DFT results

Within HSE06 + transition-state theory with r2SCAN prefactors, hydrogen interstitial defect in a-In-Si-O, In/Si = 5/1 (realization no. 5 of the 155-atom cell) (remark: a learned potential made the glass; the activation energy is too high, to judge by measurements on In-Ga-Zn oxides) is found to have a log10 of the defect's diffusivity in cm²/s (charge +1, at 100 °C) of -17.0, a log10 of the defect's diffusivity in cm²/s (charge +1, at 200 °C) of -13.7, a log10 of the defect's diffusivity in cm²/s (charge +1, at 300 °C) of -11.6 and a log10 of the defect's diffusivity in cm²/s (charge +1, at 400 °C) of -10.0.
oxygen vacancy in amorphous Ga–Zn–O (Ga:Zn = 1:5) (realization no. 7 of the 150-atom cell) was studied in DD-PBE0 + transition-state theory with r2SCAN prefactors (remark: a learned potential made the glass; not checked against measurements; corrected for the glass's own relaxation), where its log10 of the defect's diffusivity in cm²/s (charge +2, at 100 °C) equals -22.8, its log10 of the defect's diffusivity in cm²/s (charge +2, at 200 °C) equals -18.3, its log10 of the defect's diffusivity in cm²/s (charge +2, at 300 °C) equals -15.4 and its log10 of the defect's diffusivity in cm²/s (charge +2, at 400 °C) equals -13.4.
Within HISS + transition-state theory with r2SCAN prefactors, interstitial H in loosely packed, low-density amorphous InGaZnO4 (4.75 g/cm³) (sample-averaged) (remark: a learned potential made the glass; the activation energy is too high, to judge by measurements) is found to have a log10 of the defect's diffusivity in cm²/s (at 100 °C, Fermi level at the conduction band minimum, with trapping at charge -1) of -22.8, a log10 of the defect's diffusivity in cm²/s (at 200 °C, Fermi level at the conduction band minimum, with trapping at charge -1) of -18.3, a log10 of the defect's diffusivity in cm²/s (at 300 °C, Fermi level at the conduction band minimum, with trapping at charge -1) of -15.5 and a log10 of the defect's diffusivity in cm²/s (at 400 °C, Fermi level at the conduction band minimum, with trapping at charge -1) of -13.4.
Within HISS + transition-state theory with r2SCAN prefactors, oxygen vacancy in amorphous In–Ga–O (In:Ga = 1:1) (realization no. 1 of the 180-atom cell) (remark: a learned potential made the glass; not checked against measurements) is found to have a log10 of the defect's diffusivity in cm²/s (charge +2, at 100 °C) of -24.7 and a log10 of the defect's diffusivity in cm²/s (charge +2, at 200 °C) of -20.1.
interstitial H in amorphous In-Ga-Zn oxide (In:Ga:Zn = 1:1:4) (mean over samples) was studied in r2SCAN + transition-state theory (remark: a learned potential made the glass; the activation energy is too high, to judge by measurements), where its log10 of the defect's diffusivity in cm²/s (at 100 °C, Fermi level at the conduction band minimum, with trapping at charge -1) equals -15.7, its log10 of the defect's diffusivity in cm²/s (at 200 °C, Fermi level at the conduction band minimum, with trapping at charge -1) equals -12.7 and its log10 of the defect's diffusivity in cm²/s (at 300 °C, Fermi level at the conduction band minimum, with trapping at charge -1) equals -10.7.
H interstitial in 3:2:1 (In:Ga:Zn) amorphous In-Ga-Zn oxide (sample-averaged) was studied in HSE06 + transition-state theory with r2SCAN prefactors (remark: a learned potential made the glass; the activation energy is too high, to judge by measurements), where its log10 of the defect's diffusivity in cm²/s (charge +1, at 100 °C) equals -17.0.
hydrogen interstitial defect in a-In-Ti-O, In/Ti = 5/1 (sample-averaged) was studied in DD-PBE0 + transition-state theory with r2SCAN prefactors (remark: a learned potential made the glass; the activation energy is too high, to judge by measurements on In-Ga-Zn oxides), where its log10 of the defect's diffusivity in cm²/s (at 100 °C, Fermi level at the conduction band minimum, with trapping at charge -1) equals -18.4, its log10 of the defect's diffusivity in cm²/s (at 200 °C, Fermi level at the conduction band minimum, with trapping at charge -1) equals -14.8, its log10 of the defect's diffusivity in cm²/s (at 300 °C, Fermi level at the conduction band minimum, with trapping at charge -1) equals -12.4 and its log10 of the defect's diffusivity in cm²/s (at 400 °C, Fermi level at the conduction band minimum, with trapping at charge -1) equals -10.7.
hydrogen interstitial (H_i) in amorphous Ga2O3 (realization no. 5 of the 180-atom cell) was studied in HSE06 + transition-state theory with r2SCAN prefactors (remark: a learned potential made the glass; the activation energy is too high, to judge by measurements), where its log10 of the defect's diffusivity in cm²/s (charge +1, at 100 °C) equals -19.1, its log10 of the defect's diffusivity in cm²/s (charge +1, at 200 °C) equals -15.3, its log10 of the defect's diffusivity in cm²/s (charge +1, at 300 °C) equals -12.9 and its log10 of the defect's diffusivity in cm²/s (charge +1, at 400 °C) equals -11.2.